| Compound | Case | Theory | r(Zn–O_leaving) [angstrom] | Magnitude of the imaginary vibrational frequency [cm⁻¹] | Forming Zn–O bond distance [angstrom] | Angle of the bond being formed to the leaving-group bond [deg] |
|---|---|---|---|---|---|---|
| first transition state in the aqueous cleavage of the Zn-O bond of Zn(OH)(H2O)2-OIn(OH)2(H2O) (a cluster model of an oxide of In, Ga, Zn or Sn, such as IGZO or ITO) by oxalic acid | 3 further explicit waters, etchant at 1 mol/L, a path on which the metal first binds the new group; at this point: Zn-O forms | B3LYP-D4/C-PCM | 1.965 | 67 | 2.785 | 69 |